DFT results

When Fe2P-type Pd<sub>2</sub>Si(10-10) on monoclinic SrSiO<sub>3</sub>(10-1) is calculated with r2SCAN+rVV10, the minimum distance across the interface d<sub>min</sub> is 1.71 Å and the interface dipole (ID) is 1.39 eV.